rev-vdW-DF2 gives MoO2Cl2 adsorbed on bare Al(111) (coverage 0.91 per nm², intact) (remark: partly dissociated, with a bond stretched by over 18%; at best metastable, as a reacted form is lower in r2SCAN+rVV10) a minimum Mo-Al distance between adsorbate Mo and surface Al of 2.50 Å.